Bis(acetylacetonato)dioxomolybdenum adsorbed on a full inhibitor layer of butanethiol (bound by BuSH → C4H9S* + ½ H2; 5.6 per nm²), less one molecule per cell, on clean TiN (100) facet (1.78 nm² supercell) was studied in transition-state theory on r2SCAN+rVV10 (remark: not checked against measurements; its electronic state is in doubt; the reference layer relaxed to a lower form; with estimated vibrations), where its base-10 logarithm of the rate constant for desorption of the intact molecule in s⁻¹ at 150 °C equals 12.2.